Calculated properties

Compound  Space group  Case  Functional  Remark  Result
the gas-phase reaction InMe2(OiPr) + HF → InMeF(OiPr) + CH4  -  -  transition-state theory on ωB97M-V//PBE0-D3(BJ)  not checked against measurements; the barrier from the reactants' complex may be much higher  log10 of the pseudo-first-order rate coefficient (s⁻¹) at 200 °C under 100 Pa of the co-reactant -0.1; log10 of the pseudo-first-order rate coefficient (s⁻¹) at 300 °C under 100 Pa of the co-reactant 0.4; log10 of the pseudo-first-order rate coefficient (s⁻¹) at 400 °C under 100 Pa of the co-reactant 0.7
substitutional Bi on the B site (Bi_B) in freestanding monolayer h-BN  -  -  r2SCAN+rVV10  depends on the cell's size; a lower bound, as the guest's own compounds aren't counted; not checked against measurements  neutral-state formation energy at B-rich chemical potentials, with solid bismuth as the Bi source 5.40 eV; neutral-state formation energy at N-rich chemical potentials, with solid bismuth as the Bi source 2.71 eV
reaction Al(acac)* → Al* + acac* on Al/Rh-terminated RhAl(110)  -  acac: acetylacetonate  RPBE//rev-vdW-DF2  the saddle has no imaginary mode on a rigid slab; the barrier may be too low, as DFT didn't follow the whole path; DFT didn't follow the whole path  activation energy from the adsorbed reactant 3.19 eV
a Si vacancy near the interface of Si4O5N2 on Si(001)  -  5.0 Å into the Si from interface 2, at a site bonded to 4 Si, Fermi level at the VBM of Si, against Si  DFT-HSE06  one site in one model; the carrier is trapped on other atoms nearby; not checked against measurements  formation energy for a defect charge of -2 4.77 eV
reaction of adsorbed Mo(OH)Cl4 with adsorbed H to give adsorbed MoCl4 and H2O on the Si-terminated hexagonal MoSi2(10-11) surface  -  -  RPBE//rev-vdW-DF2  this method puts whole depositions too far uphill; the surface itself rearranges  reaction energy with each species adsorbed separately 0.76 eV
reaction HCl* + O* → OH* + Cl* on Si-terminated CoSi2(111)  -  -  optB88-vdW//rev-vdW-DF2  the same calculation in rev-vdW-DF2 missed its lab check  transition-state energy relative to the separately adsorbed reactants 0.04 eV
α-cristobalite SiO2(101) surface with a single-silanol density of 4.9 nm⁻²  -  reaction O-H* + Ru(EtCp)(dmpd) → O-Ru(dmpd)* + EtCpH (first ligand exchange; dmpd = 2,4-dimethylpentadienyl), 1.63 nm² cell  HSE06-D3(BJ)//r2SCAN+rVV10  r2SCAN+rVV10 missed its lab check on barriers  activation barrier relative to the adsorbed state 1.99 eV; relative energy of the transition state (zero = separated reactants) 0.83 eV; reverse reaction barrier relative to the adsorbed product state 0.71 eV; effective energy barrier including the desorption step (largest climb from any state to any later state) 2.79 eV
InGaZnO4 (amorphous, low density, 4.75 g/cm³)  -  Ga atom (bonded to 4 O; 2.76 Å from the defect) at an O vacancy holding two H (charge +2; as one H on metal and a hydroxyl; the missing O was bonded to 1 Ga and 2 Zn; nearest metals Ga at 1.8 Å, Zn at 2.5 Å, Zn at 2.8 Å, In at 3.1 Å and Ga at 3.7 Å)  DFT-r2SCAN  such values missed their lab check; a learned potential made the glass  nuclear quadrupole coupling constant C_Q of ⁷¹Ga 14.6 MHz; electric-field-gradient (EFG) asymmetry η 0.74
amorphous Ga-Zn oxide (Ga:Zn = 1:2)  -  H atom (neighbours Ga at 1.69 Å (which has 3 O), Ga at 1.76 Å (3 O); nearest O at 2.67 and 2.78 Å) at an O vacancy holding two H (charge +2; as one H on metal and a hydroxyl; the missing O was bonded to 2 Ga and 1 Zn; nearest metals Ga at 1.8 Å, Ga at 1.9 Å, Zn at 2.3 Å, Zn at 2.7 Å and Zn at 3.6 Å)  HSE06 on r2SCAN geometries  such values missed their lab check, which had only other elements; a learned potential made the glass  ²H quadrupole coupling constant C_Q 0.071 MHz; electric-field-gradient (EFG) asymmetry η 0.37
clean Ru(0001) surface  -  reaction EtOH → OEt* + H* (by O-H scission; EtOH = ethanol), 1.01 nm² cell  optB88-vdW//r2SCAN+rVV10  not checked against measurements  reaction energy from the separated reactants to the adsorbed products -1.49 eV
a free-standing (111) film of 5 cation layers cut from cubic P-43m HfO2  -  with 2 × (O replaced by NH) on each face per 44 Å² cell  LDA on r2SCAN+rVV10 geometries  not checked against measurements; the film left that phase as it relaxed, and what it became depends on the search  slab excess energy over the bulk crystal and isolated NH3 and H2O at 0 K, divided by the combined area of both faces 2.048 J/m2; formation energy relative to bulk monoclinic P21/c and gas-phase NH3 and H2O at 0 K 695.2 meV per cation
cubic Cu  Fm-3m, cubic  Cu vacancy at the (111) unstable stacking fault along the 1/6[11-2] slip path  RPBE on r2SCAN geometries  not checked against measurements  ΔE_seg (site adjacent to the fault plane, nearest position, negative = segregation favored) -0.052 eV